DFT results

crystal; case; functional; maximum bond angle θ(C-Cr-P) [°]
gaseous Cr(CO)5(PH3)⁺; doublet, cation of: pentacarbonyl(phosphine)chromium; ωB97X-D3(BJ); 178